DFT results

formula & symmetry & method & result \\
\hline
nickel iron selenide Ni$_3$FeSe$_8$ & No. 12 & r2SCAN+rVV10 & per-atom electron population of the occupied Ni(3d) states 8.6; E$_F$-referenced center of mass of the occupied Ni 3d partial DOS -2.84 eV; per-atom electron population of the occupied Fe(3d) states 6.6; E$_F$-referenced center of mass of the occupied Fe 3d partial DOS -2.68 eV; per-atom electron population of the occupied Se(4p) states 4.3; E$_F$-referenced center of mass of the occupied Se 4p partial DOS -3.69 eV \\
KNa3Zn2Ge2 & Pm & r2SCAN & per-atom electron population of the occupied K(3p) states 6.0; E$_F$-referenced center of mass of the occupied K 3p partial DOS -14.92 eV; per-atom electron population of the occupied Zn(3d) states 10; E$_F$-referenced center of mass of the occupied Zn 3d partial DOS -7.42 eV; per-atom electron population of the occupied Ge(4s) states 1.7; E$_F$-referenced center of mass of the occupied Ge 4s partial DOS -7.85 eV \\
Sr-celsian (strontium aluminosilicate) & No. 15 & r2SCAN & per-atom electron population of the occupied Al(3p) states 0.7; mean energy of the filled aluminum 3p states measured from the valence band edge -3.36 eV; per-atom electron population of the occupied Si(3p) states 0.9; mean energy of the filled silicon 3p states measured from the valence band edge -3.85 eV; per-atom electron population of the occupied O(2p) states 5.2; mean energy of the filled oxygen 2p states measured from the valence band edge -2.29 eV \\
W2TeSe2S & P3m1 & r2SCAN+rVV10 & per-atom electron population of the occupied W(5d) states 5.0; mean energy of the filled tungsten 5d states measured from the valence band edge -3.45 eV; per-atom electron population of the occupied Te(5s) states 1.8; mean energy of the filled tellurium 5s states measured from the valence band edge -11.46 eV; per-atom electron population of the occupied Te(5p) states 4.1; mean energy of the filled tellurium 5p states measured from the valence band edge -3.48 eV \\
strontium cerium tantalum nitride Sr$_2$CeTa$_2$N$_6$ & No. 139 & r2SCAN & per-atom electron population of the occupied Ce(5d) states 1.5; mean energy of the filled cerium 5d states measured from the valence band edge -3.12 eV; per-atom electron population of the occupied Ce(4f) states 1.0; mean energy of the filled cerium 4f states measured from the valence band edge -1.18 eV; per-atom electron population of the occupied Ta(5d) states 2.8; mean energy of the filled tantalum 5d states measured from the valence band edge -3.33 eV \\
CaIrO3 & Cmcm & r2SCAN & per-atom electron population of the occupied Ir(5d) states 6.8; E$_F$-referenced center of mass of the occupied Ir 5d partial DOS -3.64 eV; per-atom electron population of the occupied O(2p) states 5.0; E$_F$-referenced center of mass of the occupied O 2p partial DOS -4.50 eV \\
Cs$_4$AsF & No. 15 & r2SCAN+rVV10 & per-atom electron population of the occupied Cs(5p) states 5.9; mean energy of the filled cesium 5p states measured from the valence band edge -10.02 eV; per-atom electron population of the occupied As(4s) states 1.8; mean energy of the filled arsenic 4s states measured from the valence band edge -8.37 eV; per-atom electron population of the occupied As(4p) states 4.7; mean energy of the filled arsenic 4p states measured from the valence band edge -0.34 eV \\
Pb2AcAgS4 & Cmcm & r2SCAN+rVV10 & per-atom electron population of the occupied Ac(5f) states 0.4; mean energy of the filled actinium 5f states measured from the valence band edge -2.39 eV; per-atom electron population of the occupied S(3p) states 4.7; mean energy of the filled sulfur 3p states measured from the valence band edge -2.50 eV \\
Rb3InBr6 & P21/c & r2SCAN+rVV10 & per-atom electron population of the occupied Rb(4p) states 6.0; mean energy of the filled rubidium 4p states measured from the valence band edge -8.94 eV; per-atom electron population of the occupied In(5s) states 0.9; mean energy of the filled indium 5s states measured from the valence band edge -5.21 eV; per-atom electron population of the occupied In(5p) states 1.5; per-atom electron population of the occupied Br(4p) states 5.6 \\
MnIr2 & Pnma & r2SCAN & per-atom electron population of the occupied Mn(3d) states 5.6; E$_F$-referenced center of mass of the occupied Mn 3d partial DOS -2.93 eV; per-atom electron population of the occupied Ir(5d) states 7.9; E$_F$-referenced center of mass of the occupied Ir 5d partial DOS -3.72 eV \\
zirconium nitride Zr$_4$N$_3$ & No. 12 & r2SCAN & per-atom electron population of the occupied Zr(4d) states 2.6; E$_F$-referenced center of mass of the occupied Zr 4d partial DOS -3.07 eV; per-atom electron population of the occupied N(2p) states 4.1; E$_F$-referenced center of mass of the occupied N 2p partial DOS -5.00 eV \\
BaSr2CaCu & P4/mmm & r2SCAN & per-atom electron population of the occupied Ba(5p) states 6.0; E$_F$-referenced center of mass of the occupied Ba 5p partial DOS -14.79 eV; per-atom electron population of the occupied Cu(3d) states 9.9; E$_F$-referenced center of mass of the occupied Cu 3d partial DOS -3.02 eV \\
intermetallic Eu$_2$Cu$_5$Al$_5$ & No. 47 & r2SCAN & per-atom electron population of the occupied Eu(5d) states 2.1; E$_F$-referenced center of mass of the occupied Eu 5d partial DOS -2.58 eV; per-atom electron population of the occupied Eu(4f) states 6.7; E$_F$-referenced center of mass of the occupied Eu 4f partial DOS -0.34 eV; per-atom electron population of the occupied Cu(3d) states 9.7; E$_F$-referenced center of mass of the occupied Cu 3d partial DOS -3.35 eV \\
CsFeCr2O8 & P-3 & r2SCAN+U & per-atom electron population of the occupied O(2p) states 4.7; mean energy of the filled oxygen 2p states measured from the valence band edge -2.14 eV \\
Cs$_2$NaUOF$_5$ & No. 107 & r2SCAN+U & per-atom electron population of the occupied Cs(5p) states 5.9; mean energy of the filled cesium 5p states measured from the valence band edge -9.00 eV; per-atom electron population of the occupied U(6d) states 1.3; mean energy of the filled uranium 6d states measured from the valence band edge -5.63 eV; per-atom electron population of the occupied U(5f) states 2.8; mean energy of the filled uranium 5f states measured from the valence band edge -1.14 eV \\
intermetallic Sc$_3$AgAl & No. 63 & r2SCAN & per-atom electron population of the occupied Sc(3d) states 1.8; E$_F$-referenced center of mass of the occupied Sc 3d partial DOS -1.33 eV; per-atom electron population of the occupied Ag(4d) states 9.7; E$_F$-referenced center of mass of the occupied Ag 4d partial DOS -5.20 eV; per-atom electron population of the occupied Al(3p) states 2.9; E$_F$-referenced center of mass of the occupied Al 3p partial DOS -1.98 eV \\